DFT results

chromium tribromide (CrBr3) (R-3), (01-15) facet, terminated by Br over Br, from the bulk band edges | HSE06 hybrid DFT | ionization potential (IP) 7.56 eV